DFT results

Formula, Case, Method, Remark, Result
amorphous Si3N4 with 4.3×10¹⁴ cm⁻² NH2 and 4.3×10¹⁴ cm⁻² NH, "reaction MoF6 → MoF5* + F* at a full inhibitor layer of acetic acid (bound by AcOH + NH2* → C2H3O2* + NH3; 4.3 per nm²), 1.16 nm² cell", HSE06-D3(BJ)//r2SCAN+rVV10, "not checked against measurements; from a constrained structure, not a true saddle; its edge-sharing tetrahedra may be unusually reactive; one patch of a glass that a learned potential made; the slab has a lower form", "transition-state level, with the zero of energy at the separated reactants -0.01 eV; ΔETS, inhibited minus uninhibited surface, each at its best site 0.55 eV"
bare W(110) surface, "reaction MoOF4 → MoF4* + O*, 1.13 nm² cell", RPBE//r2SCAN+rVV10, r2SCAN+rVV10 missed its lab check on barriers; a higher saddle may lie on the way, "transition-state level, with the zero of energy at the separated reactants -1.98 eV; maximum barrier from a local minimum on the reaction path 0.08 eV"
amorphous SiO2 surface bearing 4.1 OH groups per nm², "reaction O-H* + CCTBA → O-Co2(CO)6(C6H10·H)* (CCTBA = dicobalt hexacarbonyl tert-butylacetylene), 1.45 nm² cell", r2SCAN+rVV10, this method missed its lab check on barriers; one patch of a glass that a learned potential made; the reference surface relaxed to a lower form; the slab has a lower form, "transition-state level, with the zero of energy at the separated reactants 0.35 eV"
bare Ru(0001), "reaction RuO4 → RuO3* + O* at a full inhibitor layer of methanethiol (bound by MeSH → CH3S* + ½ H2; 6.3 per nm²), less one molecule per cell,, 1.57 nm² cell", optB88-vdW//r2SCAN+rVV10, "not checked against measurements; from a constrained structure, not a true saddle; the inhibitors move aside, over an unknown barrier", "transition-state level, with the zero of energy at the separated reactants -3.26 eV; ΔETS, inhibited minus uninhibited surface, each at its best site 1.30 eV"
amorphous Al2O3 with 7.2 OH per nm², "reaction O-H* + MoO2Cl2 → O-MoO2Cl* + HCl at a full inhibitor layer of pivalic acid (bound by tBuCOOH + OH* → C5H9O2* + H2O; 3.6 per nm²), less one molecule per cell,, 1.11 nm² cell", rev-vdW-DF2//r2SCAN+rVV10, "not checked against measurements; from a constrained structure, not a true saddle; one patch of a glass that a learned potential made; the slab has a lower form; the true top may be higher", "transition-state level, with the zero of energy at the separated reactants 0.06 eV; Ea from the adsorbed state 0.93 eV"